Calculated properties

According to RPBE on rescaled rev-vdW-DF2 geometries, Pd(111) covered with a layer of atomic H (15.1 H atoms/nm²) (remark: the same calculation in rev-vdW-DF2 missed its lab check on pure metals) has a mean adsorption energy of H per atom, gas-phase ½ H2 reference, negative if exothermic of -0.36 eV.